Formula & Space group & System & Method & Result \\
\hline
CdCs4F8Fe & Cmmm & - & DFT-HSE06 & magnetic moment 0.29 μB/atom \\
TaNi2Al3 & P4/mmm & (110) surface, 4.0 Å film & DFT-r2SCAN & E_vac − E_F 4.45 eV \\